Calculated properties

Crystal; Case; Method; Remark; log₁₀ of the forward reaction rate (s⁻¹) including zero-point energy at 125 °C; log₁₀ of the forward reaction rate (s⁻¹) including zero-point energy at 400 °C; log10(k_reverse [s⁻¹]) at 125 °C, incl. ZPE; log10(k_reverse [s⁻¹]) at 400 °C, incl. ZPE
regular Si–Si bond near the Si(001)/SiO2 interface; 0.2 Å into the amorphous SiO2 from interface 2, total charge 0, reaction: Si-Si + NH3 → Si-NH2 + H-Si; r²SCAN + transition-state theory with a kT/h prefactor; "one path at one site in one model; the bonds that change differ from those named; not checked against measurements"; -21.6; -7.3; 3.4; 7.5
near-interface V_O for SiO2 on the polar c-plane faces of 4H-SiC; 0.4 Å into the amorphous SiO2 from interface 2, the C face, (000-1), of 4H-SiC against SiO2, total charge 0, reaction: Si-C + H2 → Si-H + H-C; RPBE + transition-state theory with a kT/h prefactor; "one path at one site in one model; not checked against measurements"; 4.6; 8.2; -19.4; -6.0